[ωB97M-V//ωB97X-D3(BJ)] process PH(OH)(g) + e⁻ → P(OH)(g) + H⁺(g) + 2e⁻ (remark: not checked against measurements): thermochemical onset at 0 K = 16.60 eV
[harmonic transition-state theory on optB88-vdW//rev-vdW-DF2] reaction RuF2* + H* → RuF* + HF* on Ru/Si-terminated CsCl-type RuSi(110) (remark: the same calculation in rev-vdW-DF2 missed its lab check on barriers): log10 of the forward rate constant in site⁻¹ s⁻¹ at 200 °C and unit coverages = 5.4, log10 of the forward rate constant in site⁻¹ s⁻¹ at 300 °C and unit coverages = 6.7, log10 of the forward rate constant in site⁻¹ s⁻¹ at 400 °C and unit coverages = 7.7, log10 of the reverse rate coefficient in s⁻¹ per surface site at 300 °C, for unit coverages of the reacting species = 5.9
[rev-vdW-DF2 on r2SCAN+rVV10 geometries] amorphous Si3N4, one H2 molecule, at one cell's bottleneck, in a ring of 5 Si and 5 N atoms, centred 1.87 Å from the nearest atom of the undisturbed glass, closest contact H to N 1.94 Å (remark: not checked against measurements; a learned potential made the glass; for the intact gas, which may also react with the glass): permeation energy barrier ΔE_perm (top of the easiest pathway through the glass, with the free gas as zero) = 1.90 eV, energy barrier for diffusion along the easiest path through the glass (highest point minus lowest-energy site) = 1.88 eV
[scalar-relativistic CCSD(T)] pair of neutral Rb and La atoms in vacuum, lowest state found, classical two-body scattering using the repulsive portion of V(R), COM collision energy (remark: not checked against measurements; a point of its curve is missing): σm at 1000 eV = 1.89 Å², σm at 3000 eV = 0.996 Å²
[r2SCAN+rVV10] P4mm BaTiO3(001) ferroelectric capacitor with IrO2-terminated SrIrO3(001) top and bottom electrodes in short circuit, 17 cation planes thick, ending in BaO, cubic perovskite SrIrO3 strained to fit the film, abrupt single-domain model, at the interface that the polarization points toward (remark: not checked against measurements): areal density of Ba(film)–Ir(electrode) contacts = 25.4 per nm², minimum distance between Ba in the film and Ir in the electrode = 3.38 Å, average Ba(film)–Ir(electrode) contact distance = 3.38 Å, areal density of Ba(film)–Sr(electrode) contacts = 6.4 per nm², minimum distance between Ba in the film and Sr in the electrode = 3.91 Å, average Ba(film)–Sr(electrode) contact distance = 3.91 Å
[RPBE] pseudomorphic Al overlayer on Fe(100) (remark: the same calculation in r2SCAN+rVV10 missed its lab check on wetting): formation energy per atom of monolayer 1 relative to the unstrained bulk metal (negative = wetting) = -0.92 eV, energy per atom to add ML 2, referenced to strain-free bulk metal = 0.01 eV, energy per atom to add ML 3, referenced to strain-free bulk metal = 0.03 eV, surface energy change Δγ at 1 ML, with the film metal referenced to its bulk = -1.81 J/m^2, per-atom atomization energy of the first adsorbed monolayer, to free atoms and the bare substrate = 4.08 eV, burial energy per atom of the first monolayer, below the substrate's top layer = 0.54 eV
[r²SCAN] Mg substitution for Al at the (101)[010] symmetric tilt GB in CuAl2 (θ phase), X_Al substitutional at the GB, distance to GB plane 2.4 Å, one X atom per 0.92 nm² (remark: not checked against measurements; a lower structure of the clean boundary exists): bulk-to-segregation-site energy difference for the solute, substitutional in bulk CuAl2 as reference (negative = exothermic segregation) = -0.06 eV
[PBEsol on r2SCAN geometries] GSFE-curve midpoint (u/b = 0.5, b = 1/6[11-2]) on (111) in random fcc Ag0.917Mg0.083, no segregation (remark: not checked against measurements): generalised stacking fault energy = 113 mJ/m²
[PBEsol (partly with r2SCAN force constants) + T-matrix] wurtzite aluminium nitride, tungsten on the aluminum site (W_{Al}), charge state +1, 2 unpaired electrons (remark: not checked against measurements; the defect's scattering is probably a little low; a weak resonance can come from the cell's size; leaves out scattering by the defect's spin or reorientation): resonance frequency for phonon scattering = 2.5 THz
[DD-RSH-CAM] bixbyite indium sesquioxide, ruthenium on the indium site (Ru_{In}), at the 8a Wyckoff position with 6 O nearest neighbours, average distance 2.18 Å (remark: less sure for a partly filled d or f shell; the carriers may be the host's own; a charge may not be stable; the host's gap may be too wide): (3+/2+) charge transition level above the VBM = 1.05 eV, (3+/2+) charge transition level below the CBM = 2.63 eV
[r²SCAN] amorphous phase of In-Ga-Zn-O with 5:1:3 cation stoichiometry, O atom (bonded to 2 In and 2 Zn; 3.63 Å from the defect) at an O vacancy (charge +2; the missing O was bonded to 3 In and 1 Zn; nearest metals In at 2.3 Å, In at 2.3 Å, Zn at 2.6 Å, In at 2.6 Å and In at 3.7 Å) (remark: not checked against measurements; a learned potential made the glass; without the cell's charged background, about 0.2 eV higher per unit of positive charge; with the core hole its sign may differ): O 1s binding energy shift without final-state effects, relative to the O average in the defect-free film = 0.56 eV, O 1s BE shift (initial state only, same atom, defective minus pristine) = 0.37 eV
[HSE06-D3(BJ)//r2SCAN+rVV10] fluorinated α-Al2O3(0001), with 15.3 bridging F per nm², etch step *AlF3 + HF(g) → *AlF3-F + H (on 1 O) (HF splitting its H-F bond), computational cell spanning 1.37 nm² in the surface plane (remark: not checked against measurements; a lower path may exist; a surface atom is also pulled from its site): energy barrier from the adsorbed reactants to the transition state = 4.01 eV, ΔETS vs. isolated reactants = 3.87 eV